Computed values

We ran HSE06 ΔSCF on r2SCAN+rVV10 geometries on a C atom (bonded to H, O and C) of intact adsorbed butanal on dehydrated a-SiO2 surface carrying free OH groups (1.4 per nm²) alongside strained, exposed Si atoms (adsorbed at an areal density of 0.69/nm²) (remark: not checked against measurements; one small patch, and a learned potential made the glass; the surface is metastable, as it has a lower form; at best metastable, as a reacted form is lower; less sure, as electrons probably drifted into a level that the hole pulls down) and found that its core-level C 1s binding-energy shift (relative to C bonded to H, O and C in gaseous butanal) is 1.25 eV.